Crystal; Symmetry; Functional; Net magnetic moment [μB per atom]
LaMnGa6; P4/mmm; r2SCAN meta-GGA; 0.38
KMnAlO4; P2/m; r2SCAN+U; 0.00
Y2NiRhO6; P21/c; r2SCAN+U; 0.10
Cr2GeTe6; #162; r2SCAN+rVV10; 0.00
Cl8RbSn2Ti; #2; r2SCAN+U+rVV10; 0.08
Nb4VMn5; P4/mmm; r2SCAN meta-GGA; 0.00
B2Ir5Mn2Sn; #127; r2SCAN meta-GGA; 0.00
Rb2Ag2PaTe4; C2/m; r2SCAN+rVV10; 0.00
Al5CoIr4; #123; r2SCAN meta-GGA; 0.00
VO(SeO3)·H2O; P-1; r2SCAN+U+rVV10; 0.00
CuNiSe2; Pc; r2SCAN meta-GGA; 0.15
Ga4Ir5Mn; #123; r2SCAN meta-GGA; 0.00
Sr2MgNbO6; Fm-3m; r2SCAN meta-GGA; 0.10
LaLi2PaTe4; #10; r2SCAN+rVV10; 0.00
Na6NiO4; #9; r2SCAN+U; 0.18
CoO3RbTl; #2; r2SCAN+U; 0.00
Na2O6OsRb3; #12; r2SCAN meta-GGA; 0.08
Zr4CoSn; P4/mcc; r2SCAN meta-GGA; 0.00
CrTiNbO6; P42nm; r2SCAN+U; 0.00
F11Sc2Zr; #72; r2SCAN meta-GGA; 0.07
Ir4MnW3; #139; r2SCAN meta-GGA; 0.00
MgMnRh14; #123; r2SCAN meta-GGA; 0.00
Al3Co2La; #63; r2SCAN meta-GGA; 0.00
Cu8Mn; #139; r2SCAN meta-GGA; 0.00
B2CeNiRu2; #65; r2SCAN meta-GGA; 0.07
GaRh3O6; P2/m; r2SCAN meta-GGA; 0.00
CoMo5Ta6; #71; r2SCAN meta-GGA; 0.00
TlNpF5; Immm; r2SCAN meta-GGA; 0.00
Cl4Gd2S; #15; r2SCAN meta-GGA; 0.00
Pb2CuNpO8; C2/m; r2SCAN meta-GGA; 0.00
wilkmanite (Ni3Se4); -; r2SCAN meta-GGA; 0.06
GeLaMn2Si; #107; r2SCAN meta-GGA; 0.00